{"compound": "A15 V3Pd", "system": "substitutional gold impurity at the palladium site (Au_{Pd}), 1 out of 8", "method": "r2SCAN+SOC", "remark": "doubtful: it includes the strain energy of another functional's geometry", "substitution energy [eV]": 0.15}